Calculated properties

With r2SCAN, we obtain for a Ga atom (with a share of the trapped electrons; neighbours O at 1.83, 1.86 and 1.89 Å; nearest metal In at 2.70 Å; 4.4 Å from the defect) at interstitial H (charge -1; as a hydroxyl; nearest metals In at 2.6 Å, Ga at 2.6 Å, In at 2.6 Å, Ga at 2.9 Å and Ga at 3.3 Å) in a-In–Ga–Zn–O with cation ratio In:Ga:Zn = 1:2:1 (remark: such values missed their lab check; a learned potential made the glass; metals trap two of the electrons, and in HSE06 such forms are almost never as stable as charge +1; includes a lasting rearrangement of the glass) a ⁷¹Ga quadrupolar coupling constant C_Q of -9.0 MHz and an asymmetry parameter of the nuclear quadrupole interaction of 0.44. With LAK on r²SCAN geometries, we obtain for a Ga atom (bonded to 4 O; 2.51 Å from the defect) at an O vacancy holding one H (charge +1; as H on metal; the missing O was bonded to 2 Ga and 1 Zn; nearest metals Ga at 1.8 Å, Zn at 2.0 Å, Ga at 2.5 Å, Zn at 3.1 Å and Ga at 3.3 Å) in a-GaZnO (Ga:Zn = 2:1) (remark: such values missed their lab check; a learned potential made the glass) a ⁷¹Ga quadrupolar coupling constant C_Q of 42.6 MHz. With r2SCAN, we obtain for a Ga atom (bonded to 4 O; 3.73 Å from the defect) at interstitial H (charge +1; as a hydroxyl; nearest metals Ga at 2.5 Å, Ga at 2.6 Å, In at 2.7 Å, Ga at 2.7 Å and In at 2.9 Å) in amorphous In-Ga oxide (In:Ga = 1:2) (remark: such values missed their lab check; a learned potential made the glass; includes a lasting rearrangement of the glass) a ⁷¹Ga quadrupolar coupling constant C_Q of 19.6 MHz and an asymmetry parameter of the nuclear quadrupole interaction of 0.32. With HSE06 on r²SCAN geometries, we obtain for a Ga atom (bonded to 4 O; 3.52 Å from the defect) at an O vacancy holding two H (charge +2; as one H on metal and a hydroxyl; the missing O was bonded to 1 In and 2 Zn; nearest metals Zn at 1.9 Å, In at 2.2 Å, Zn at 2.4 Å, In at 3.1 Å and Zn at 3.6 Å) in a-In–Ga–Zn–O with cation ratio In:Ga:Zn = 2:1:3 (remark: such values missed their lab check; a learned potential made the glass) a ⁷¹Ga quadrupolar coupling constant C_Q of 12.9 MHz. Calculations on a Ga atom (bonded to 4 O; 3.61 Å from the defect) at interstitial H (charge -1; as H on metal; nearest metals In at 1.7 Å, Zn at 2.5 Å, Ga at 2.7 Å, Ga at 2.7 Å and Ga at 3.6 Å) in a-InGaZnO₄ cooled at a rate of 3 × 10¹² K/s with r2SCAN (remark: such values missed their lab check; a learned potential made the glass; usually not the lowest form at this charge; includes a lasting rearrangement of the glass) yield a ⁷¹Ga quadrupolar coupling constant C_Q of 18.2 MHz and an asymmetry parameter of the nuclear quadrupole interaction of 0.18. With r2SCAN, we obtain for a Ga atom (bonded to 4 O; 3.29 Å from the defect) at interstitial H (charge -1; as H on metal; nearest metals In at 1.8 Å, In at 1.9 Å, Zn at 3.1 Å, In at 3.3 Å and Ga at 3.3 Å) in amorphous In-Ga-Zn oxide (In:Ga:Zn = 4:1:1) (remark: such values missed their lab check; a learned potential made the glass; usually not the lowest form at this charge) a ⁷¹Ga quadrupolar coupling constant C_Q of -11.1 MHz and an asymmetry parameter of the nuclear quadrupole interaction of 0.41. Calculations on a Ga atom (bonded to 4 O; 3.57 Å from the defect) at an O vacancy holding one H (charge -1; as H on metal; the missing O was bonded to 2 In, 1 Ga and 1 Zn; nearest metals In at 1.8 Å, In at 1.9 Å, In at 2.7 Å, In at 3.3 Å and Ga at 3.6 Å) in a-In–Ga–Zn–O with cation ratio In:Ga:Zn = 5:1:3 with LAK on r²SCAN geometries (remark: such values missed their lab check; a learned potential made the glass; it may ionize in a larger cell; metals trap two of the electrons, and in HSE06 such forms are almost never as stable as charge +1) yield a ⁷¹Ga quadrupolar coupling constant C_Q of 14.0 MHz. With HSE06 on r²SCAN geometries, we obtain for a Ga atom (bonded to 5 O at 1.85 to 1.99 Å) in a-In–Ga–Zn–O with cation ratio In:Ga:Zn = 2:1:1 (pristine structure from quench run 6) (remark: such values missed their lab check; a learned potential made the glass) a ⁷¹Ga quadrupolar coupling constant C_Q of 8.2 MHz.